LiMgPdSn-type CoFeRuSi by r2SCAN => iron site moment 3.13 μB, cobalt site moment 1.52 μB, ruthenium site moment 0.52 μB
YAu8Zn2 (space group C2/m) by r2SCAN => electronic density of states N(E_F) with SO coupling 0.21 per eV per atom
Cd₃MgS₄ (space group P4̄3m) by r2SCAN+rVV10 => V_zz(Mg) 0.00 ×10²¹ V/m², V_zz(Cd) 1.58 ×10²¹ V/m², Cd-site field-gradient asymmetry parameter 0.00, V_zz(S) -2.78 ×10²¹ V/m², S-site field-gradient asymmetry parameter 0.00, magnitude of e²qQ/h at the S site 4.66 MHz
Au₅Ca₂Cu₅ (space group Pmmm) by r2SCAN => CIELAB lightness L* 83, color coordinate a* 2, colour coordinate b* 8, chroma (C*_ab) 8